Computed values

VCrPt2 in P4/mmm; PBEsol (remark: doubtful: the run may have ended in a false, metastable or unconverged electronic or spin state); total magnetic moment per atom 0.0 Bohr magnetons per atom
Cu2HgSnSe2Te2 in P1; r2SCAN; cell length a 6.054 Å; unit-cell edge length b 6.067 Å; unit-cell parameter c 7.321 Å; density 6.509 g/cm³; ⟨d_NN⟩ 2.522 Å
α-UH2O4, +3% isotropic strain within the (100) plane; DSH; calculated E_gap 6.2 eV
Cu3BrI2 in Imm2; GFN1-xTB (tight binding); volume 28 Å³ per atom
CaAg4P2 in R-3m; MS2 (remark: doubtful: it includes the strain energy of another functional's geometry); E_f -0.2 eV per atom
Sc3CoIn in P63/mmc; WC; D(E) averaged from about 0.2 eV below to about 0.2 eV above E_F 0.980 states/eV per atom
Cu4N in Pm-3m, at the lattice parameters of Co4N; PBEsol; longitudinal sound speed in the polycrystalline material 6.570 km s⁻¹; isotropic aggregate V_S 3.098 km s⁻¹; Debye temperature Θ_D from the average sound velocity 483.7 K
Ni3Li in Pmm2; r2SCAN; total magnetic moment per atom 0.4 Bohr magnetons per atom
ordered Sn0.875Si0.125 in P-4m2; LAK; E_f 0.1 eV per atom
In6GaBi in P4/mmm; r2SCAN; volume 26 Å³ per atom
SeBr3 in Cm, under an applied pressure of 3 GPa; HSE06+D3; calculated E_g (direct) 2.262 eV
Ni4Pt4Cu in I4/mmm, +1.5% isotropic strain within the (110) plane; PBEsol; total magnetic moment per atom 0.4 Bohr magnetons per atom
CrZn in Pm-3m; PBEsol; total magnetic moment per atom 0.0 Bohr magnetons per atom
CsRbLi2SiO4 in P-1; PBEsol; average electron effective mass 0.44 m0
G-phase MnAl12, [111] axis strained uniaxially by -1.5%; r2SCAN; volume 15 Å³ per atom
ZrPt6Cu in P4/mmm; EAM (force field); lowest optical-branch frequency at the BZ center (negative for an imaginary mode) 64.54 cm⁻¹